DFT results

Task: estimate the r2SCAN meta-GGA result for Au2Zr2N (P-3m1, No. 164).
Answer: bulk modulus 150 GPa

Q: What does r2SCAN+rVV10 give for SbS (P21/c, No. 14)?
A: The bulk modulus is 13 GPa.

Task: estimate the r2SCAN meta-GGA result for GeSiSe4 (I-4, No. 82).
Answer: bulk modulus 4 GPa

Task: estimate the r2SCAN meta-GGA result for AlZr2Si3 (Amm2, No. 38).
Answer: bulk modulus 126 GPa

Q: What does r2SCAN meta-GGA give for BiNdBa2O6 (P21/c, No. 14)?
A: The bulk modulus is 120 GPa.

Task: estimate the r2SCAN meta-GGA result for Hf4InS8 (P-3m1, No. 164).
Answer: bulk modulus 27 GPa

Q: What does r2SCAN+rVV10 give for Zn13La2Ba2 (R-3m, No. 166)?
A: The bulk modulus is 54 GPa.

Q: What does r2SCAN+U give for CeBaO3 (Pnma, No. 62)?
A: The bulk modulus is 120 GPa.

Task: estimate the r2SCAN meta-GGA result for Sc3Zr6C8 (R3).
Answer: bulk modulus 173 GPa

Task: estimate the r2SCAN meta-GGA result for Ga5In3Zn8O20 (P63/mmc, No. 194).
Answer: bulk modulus 175 GPa

Q: What does r2SCAN meta-GGA give for LiSr7GdMg7O16 (Pm)?
A: The bulk modulus is 112 GPa.

Task: estimate the r2SCAN meta-GGA result for Al2Pt5Hf (I4/mmm, No. 139).
Answer: bulk modulus 230 GPa

Q: What does r2SCAN meta-GGA give for InOs4Sc5 (P4/m, No. 83)?
A: The bulk modulus is 149 GPa.

Q: What does r2SCAN meta-GGA give for TaHfAlO6 (Pbcn, No. 60)?
A: The bulk modulus is 247 GPa.

Task: estimate the r2SCAN+rVV10 result for GaLiSiTeSe3 (P1, No. 1).
Answer: bulk modulus 31 GPa

Task: estimate the r2SCAN meta-GGA result for CuNiCo3Fe2Te (R-3m, No. 166).
Answer: bulk modulus 66 GPa

Q: What does r2SCAN meta-GGA give for PtKO3 (Pn-3, No. 201)?
A: The bulk modulus is 93 GPa.

Task: estimate the r2SCAN meta-GGA result for Th3N4 (R-3m, No. 166).
Answer: bulk modulus 155 GPa

Q: What does r2SCAN meta-GGA give for Au6Mo2Ti2N3 (R-3m, No. 166)?
A: The bulk modulus is 203 GPa.

Task: estimate the r2SCAN meta-GGA result for TiRe2FeAl2 (C2/m).
Answer: bulk modulus 193 GPa

Task: estimate the r2SCAN+rVV10 result for Be6NaBr13 (R-3, No. 148).
Answer: bulk modulus 16 GPa

Q: What does r2SCAN+rVV10 give for RuScBa3AsO4 (P4/nmm, No. 129)?
A: The bulk modulus is 94 GPa.

Q: What does DFT (PBEsol) give for Pt4IrRh2Ni2Co (P4mm, No. 99)?
A: The bulk modulus is 275 GPa.

Task: estimate the r2SCAN+U result for MnCdTeO6 (P312, No. 149).
Answer: bulk modulus 135 GPa